Simulation summary

crystal & symmetry & system & functional & electron affinity [eV] \\
\hline
cesium tin mercury telluride Cs2SnHg2Te4 & C2/m & (010) face, 9.4-Å-thick slab & r2SCAN+rVV10 & 2.99 \\
barium vanadium fluoride BaV2F12 & P1 & isolated sheet, 2 layers thick & vdW-DF & 6.80 \\
CaBiO2Cl & P21/m & (110) surface, 10.2 Å film & sX-LDA & 3.11 \\
InSiS3 & P-31m & isolated sheet, 3 layers thick & r2SCAN+D3(BJ) & 4.51 \\
Mg2Cd3S4Se & Imm2 & (100) face, 8.2-Å-thick slab & HSE03 & 3.74 \\
CeY3S6 & P21/m & (010) surface, 5.9 Å film & DFT-PBEsol & 3.74 \\
cesium potassium iodide Cs2KI3 & - & film with its surfaces parallel to the (11-20) planes, thickness ≈ 10 Å, indexed as {110} in the underlying cubic cell, Rb substituted for the outermost Cs & DFT (r2SCAN) & 1.47 \\
PbSnSTe & Cm & (010) face, 10.7-Å-thick slab & DFT (LDA) & 4.08 \\
rubidium gold silicide RbAu3Si & R3m & (11-20) face, 6.8-Å-thick slab & hybrid DFT (HSE06) & 3.08 \\
yttrium scandium indium nitride YScInN3 & P4/nmm & (001) face, 13.9-Å-thick slab & r2SCAN+rVV10 & 2.61 \\
Al5P2As2Sb & Cm & (010) surface, 6.0 Å film & BEEF-vdW & 5.16 \\
LiCdPSe4 & I-4 & (100) surface, 15.4 Å film & hybrid DFT (HSE06) & 3.60 \\